The reaction [C7H5O2]* + Ru(EtCp)2 → EtCp* + [C7H5O2]Ru(EtCp) (Ru(EtCp)2 = bis(ethylcyclopentadienyl)ruthenium) at a full inhibitor layer of benzoic acid (bound by PhCOOH + OH* → C7H5O2* + H2O; 0.7 per nm²) on methylated amorphous SiO2 (a model of SiOCH), with 2.8 Si-CH3 and 1.4 OH per nm² (1.45 nm² cell, gas at 10 Pa) was studied in transition-state theory on optB88-vdW//r2SCAN+rVV10 (remark: not checked against measurements; a higher saddle may lie on the way; from a constrained structure, not a true saddle; one patch of a glass that a learned potential made; the slab may have a lower form; with estimated vibrations), where its log10 of the first-order rate constant for reaction of the adsorbed species, in s⁻¹, at 250 °C equals -24.6.